r2SCAN+D3(BJ) gives the (100) facet of barium silver copper antimonide (BaAgCuSb$_2$) (space group P4/nmm) (film 7.1 angstroms in thickness) a work function φ of 4.0 eV.